RbNaMo2O4 in R-3m, temperature: 300; r²SCAN+U; share of the heat-carrying phonons' scattering that is by four-phonon collisions at 300 K by the Boltzmann equation in r2SCAN+U: 12.9 %; free path beyond which half of the heat is carried at 300 K by the Boltzmann equation in r2SCAN+U: 26.4 nm
nickel chromium titanium oxide (Ni2Cr2Ti2O9) in P-3c1, temperature: 300; r²SCAN+U; share of the heat-carrying phonons' scattering that is by four-phonon collisions at 300 K by the Boltzmann equation in r2SCAN+U: 7.7 %; free path beyond which half of the heat is carried at 300 K by the Boltzmann equation in r2SCAN+U: 72.3 nm
magnesium vanadium oxide (MgVO2) in P4/mmm, temperature: 300; r²SCAN+U; share of the heat-carrying phonons' scattering that is by four-phonon collisions at 300 K by the Boltzmann equation in r2SCAN+U: 8.0 %; free path beyond which half of the heat is carried at 300 K by the Boltzmann equation in r2SCAN+U: 46.2 nm
V3Zn2Pb2AgO12 in I41/acd, temperature: 300; r²SCAN+U; share of the heat-carrying phonons' scattering that is by four-phonon collisions at 300 K by the Boltzmann equation in r2SCAN+U: 13.0 %; free path beyond which half of the heat is carried at 300 K by the Boltzmann equation in r2SCAN+U: 4.1 nm
magnesium nickel oxide (MgNiO2) in R-3m, temperature: 300; r²SCAN+U; share of the heat-carrying phonons' scattering that is by four-phonon collisions at 300 K by the Boltzmann equation in r2SCAN+U: 5.9 %; free path beyond which half of the heat is carried at 300 K by the Boltzmann equation in r2SCAN+U: 44.2 nm; rise in the lattice thermal conductivity in r2SCAN+U at 300 K with one isotope of each element: 6.1 %
Mg3VO4 in Pm-3m, temperature: 300, grain: 20; r²SCAN+U; share of the heat-carrying phonons' scattering that is by four-phonon collisions at 300 K by the Boltzmann equation in r2SCAN+U: 8.2 %; free path beyond which half of the heat is carried at 300 K by the Boltzmann equation in r2SCAN+U: 85.7 nm
AlFeMn4K2O12 in C2/m, temperature: 300; r²SCAN+U; share of the heat-carrying phonons' scattering that is by four-phonon collisions at 300 K by the Boltzmann equation in r2SCAN+U: 10.2 %; free path beyond which half of the heat is carried at 300 K by the Boltzmann equation in r2SCAN+U: 21.0 nm
V2Si2O7 in P-31m, temperature: 300; r²SCAN+U; share of the heat-carrying phonons' scattering that is by four-phonon collisions at 300 K by the Boltzmann equation in r2SCAN+U: 7.5 %; free path beyond which half of the heat is carried at 300 K by the Boltzmann equation in r2SCAN+U: 113.4 nm
nickel palladium oxide (NiPd4O5) in Ama2, temperature: 300; r²SCAN+U; share of the heat-carrying phonons' scattering that is by four-phonon collisions at 300 K by the Boltzmann equation in r2SCAN+U: 15.7 %; free path beyond which half of the heat is carried at 300 K by the Boltzmann equation in r2SCAN+U: 132.1 nm; rise in the lattice thermal conductivity in r2SCAN+U at 300 K with one isotope of each element: 8.6 %
nickel manganese chromium oxide (NiMnCr2O6) in R3, temperature: 300; r²SCAN+U; share of the heat-carrying phonons' scattering that is by four-phonon collisions at 300 K by the Boltzmann equation in r2SCAN+U: 2.0 %; free path beyond which half of the heat is carried at 300 K by the Boltzmann equation in r2SCAN+U: 90.9 nm
Sr4Cu2O7 in P21/c; r²SCAN+U; share of the heat-carrying phonons' scattering that is by four-phonon collisions at 300 K by the Boltzmann equation in r2SCAN+U: 7.0 %
Ag3Cu8AuO6 in P-1; r²SCAN+U; share of the heat-carrying phonons' scattering that is by four-phonon collisions at 300 K by the Boltzmann equation in r2SCAN+U: 20.9 %